{"compound": "cubic calcium oxide (100) grown on cubic lithium oxide (111)", "method": "r2SCAN+rVV10", "separation work [J/m^2]": 0.526, "shortest interatomic distance across the interface [Å]": 1.98, "interface dipole [eV]": 0.306}
{"compound": "cubic beryllium telluride (110)/cubic germanium (110) junction", "method": "r2SCAN+rVV10 with HSE06 band edges", "valence band offset of the film with respect to the substrate [eV]": -1.10, "conduction band offset of the film with respect to the substrate [eV]": 0.611}
{"compound": "Fm-3m Au(111) on P63/mmc WS2(0001)", "method": "r2SCAN+rVV10", "remark": "this method failed a lab check: work of separation", "separation work [J/m^2]": 0.571}
{"compound": "cubic magnesium sulfide (100) grown on cubic zinc sulfide (110)", "method": "r2SCAN+rVV10", "separation work [J/m^2]": 0.694, "shortest interatomic distance across the interface [Å]": 2.49, "interface dipole [eV]": -1.14}
{"compound": "cubic potassium hydride (100) grown on cubic rubidium fluoride (100)", "method": "r2SCAN+rVV10", "separation work [J/m^2]": 0.461, "shortest interatomic distance across the interface [Å]": 2.71, "interface dipole [eV]": 0.718}
{"compound": "cubic sodium bromide (110) grown on hexagonal silver aluminate (10-10), coincidence cell 2", "method": "r2SCAN+rVV10", "separation work [J/m^2]": 0.374, "shortest interatomic distance across the interface [Å]": 2.46, "interface dipole [eV]": -0.193}
{"compound": "junction between InxGa1−xAs (x = 0.5625) and In0.1875Al0.8125As0.5625Sb0.4375 on In0.625Al0.375As(001)", "method": "HSE06 + SOC", "conduction band offset of the second layer with respect to the first layer [eV]": 0.986, "valence band offset of the first layer with respect to the second layer [eV]": 0.0282, "calculated Eg(first layer) [eV]": 0.540, "calculated Eg(second layer) [eV]": 1.55}
{"compound": "InGaZr2Te2", "space_group": "P-4m2, No. 115", "system": "partner: SrTiO3(001)", "method": "r2SCAN+rVV10 with HSE06's edges", "electron Schottky barrier in contact with SrTiO3(001) from r2SCAN+rVV10 using HSE06 band edges [eV]": 1.88, "hole barrier height Φh of the Schottky contact to SrTiO3(001), calculated with r2SCAN+rVV10 and HSE06 band-edge positions [eV]": 1.47}
{"compound": "K-doped Cu at 550 K", "method": "r2SCAN meta-GGA", "GB segregation free energy [eV]": -1.82, "segregation energy at the most favourable site [eV]": -1.99, "solute misfit volume [Å3]": 16.7}
{"compound": "BiGaHf2O8", "space_group": "P2", "method": "DD-r2SCANH with spin-orbit coupling", "calculated band-gap energy [eV]": 3.79}
{"compound": "junction between CdS1−xTex (x = 0.4375) and ZnxCd1−xSe (x = 0.5) on ZnTe(001)", "method": "HSE06 + SOC", "conduction band offset of the second layer with respect to the first layer [eV]": 0.0220, "valence band offset of the first layer with respect to the second layer [eV]": 0.243, "calculated Eg(first layer) [eV]": 1.29, "calculated Eg(second layer) [eV]": 1.56}
{"compound": "rhombohedral praseodymium aluminate (0001)/orthorhombic AlGaN2 (010) [wurtzite (10-10)] junction", "method": "r2SCAN+rVV10 with HSE06 band edges", "remark": "4f levels left out", "valence band offset of the film with respect to the substrate [eV]": -1.52, "conduction band offset of the film with respect to the substrate [eV]": -0.461}
{"compound": "interface between NiPt and zirconia", "method": "r2SCAN meta-GGA", "remark": "a learned potential made the glass", "work function of the metal surface exposed by separating the interface [eV]": 4.81, "ideal work of separation with unrelaxed surfaces [J/m^2]": 1.80}
{"compound": "gadolinium disilicide on a silicon (110) substrate", "method": "r2SCAN meta-GGA", "interfacial energy γ [J/m^2]": 0.782}
{"compound": "P42/mnm RuO2(100) on P42/nmc HfO2(100)", "method": "r2SCAN+rVV10", "shortest interatomic distance across the interface [Å]": 1.81, "interface dipole [eV]": 0.961}
{"compound": "cubic TiIr3 (111)/tetragonal zinc fluoride (101), coincidence cell 2", "method": "r2SCAN+rVV10 with HSE06 band edges", "remark": "this method failed a lab check: a barrier's change between two metals on one substrate", "n-SBH [eV]": 2.15, "p-SBH [eV]": 4.00}